Computed values

r²SCAN gives Bi3Sn2Ti6Hf3K (No. 12) a ρ_calc of 8.27 g/cm³, an E_compound − E_competing phases of 14 meV atom⁻¹, a cohesive energy per atom of 4.43 eV per atom and a density of states at the Fermi energy of 0.66 per eV per atom.